Compound, Space group, System, Method, Remark, Total magnetic moment per cell [μ_B], Maximum site-projected spin moment [μ_B]
Mg2CdSe3, Cc, "As dopant on a Se site (site 3 of 3), doped with 16.7% arsenic", PBEsol, doubtful, 0.374, 0.134